Calculated properties

Compound & Symmetry & Case & Functional & Remark & Result \\
\hline
tetragonal intermetallic Cu$_2$CdSnBi$_2$ & No. 115 & - & LDA & doubtful & electronic DOS in a window of about ±0.4 eV centered on the Fermi energy 0.357 states/eV per atom \\
tetragonal SrRhPF & No. 129 & - & HSE & - & electronic DOS in a window of about ±0.4 eV centered on the Fermi energy 0.370 states/eV per atom \\
rhombohedral intermetallic Sc$_2$Co$_3$Pt & No. 166 & neutral interstitial oxygen atom, supercell of 24 atoms & HSE & - & electronic DOS in a window of about ±0.4 eV centered on the Fermi energy 0.365 states/eV per atom; spin polarization P close to the Fermi level -15.15 %; total spin magnetic moment of the cell 15.21 Bohr magnetons; maximum local spin moment 1.857 Bohr magnetons \\
Sc4ZrO & P-1 & - & r²SCAN+SOC & - & electronic DOS in a window of about ±0.4 eV centered on the Fermi energy 1.059 states/eV per atom \\
hexagonal intermetallic Cu$_{13}$Zn$_3$ & No. 187 & - & HSE & - & electronic DOS in a window of about ±0.4 eV centered on the Fermi energy 0.219 states/eV per atom \\
monoclinic nickel gold telluride (NiAuTe$_4$) & No. 10 & - & HSEsol & - & electronic DOS in a window of about ±0.4 eV centered on the Fermi energy 0.421 states/eV per atom \\
trigonal tin zirconium niobium sulfide (SnZrNb$_2$S$_8$) & No. 156 & - & r²SCAN+D3(BJ)-ATM & - & electronic DOS in a window of about ±0.4 eV centered on the Fermi energy 0.346 states/eV per atom \\
hexagonal zirconium aluminum nitride (Zr$_4$AlN$_3$) & No. 194 & carbon substituting for nitrogen (site 1 of 2), substitution level 1/18 & HSE & - & electronic DOS in a window of about ±0.4 eV centered on the Fermi energy 0.187 states/eV per atom \\
orthorhombic intermetallic Ir$_2$RhAl$_8$ & No. 71 & - & r²SCAN & - & electronic DOS in a window of about ±0.4 eV centered on the Fermi energy 0.242 states/eV per atom \\
monoclinic intermetallic Y$_3$PtNi$_8$ & No. 8 & - & r²SCAN & - & electronic DOS in a window of about ±0.4 eV centered on the Fermi energy 0.930 states/eV per atom \\
triclinic intermetallic Fe$_3$Pd$_2$Ni$_2$ & No. 2 & - & HSE & doubtful: the cells may be in different spin or electronic states, so their differences needn't come from the stated change & electronic DOS in a window of about ±0.4 eV centered on the Fermi energy 0.392 states/eV per atom; spin polarization P close to the Fermi level -47.05 %; maximum local spin moment 3.338 Bohr magnetons \\
monoclinic hafnium telluride (HfTe$_3$) & No. 11 & bismuth substituting for hafnium, substitution level 1/8 & HSE & - & electronic DOS in a window of about ±0.4 eV centered on the Fermi energy 0.264 states/eV per atom \\
trigonal tantalum tungsten molybdenum nitride (Ta$_2$WMo$_5$N$_8$) & No. 156 & vanadium substituting for molybdenum (site 4 of 5), dopant: V, 6.67% & HSE & - & electronic DOS in a window of about ±0.4 eV centered on the Fermi energy 0.276 states/eV per atom \\
triclinic intermetallic Ag$_7$Al$_3$ & No. 2 & zinc substituting for aluminum (next to 12 Ag), substitution level 1/9 & LDA & - & electronic DOS in a window of about ±0.4 eV centered on the Fermi energy 0.275 states/eV per atom \\
triclinic zirconium titanium vanadium silicide (ZrTiV$_2$Si$_8$) & No. 1 & neutral silicon vacancy (next to 6 Si, 2 Ti, 2 V and 2 Zr), supercell of 36 atoms & HSE & - & electronic DOS in a window of about ±0.4 eV centered on the Fermi energy 0.294 states/eV per atom \\
AgCu6 & R-3 & In substituting for Ag, 1 in 4 & WC & - & electronic DOS in a window of about ±0.4 eV centered on the Fermi energy 0.283 states/eV per atom \\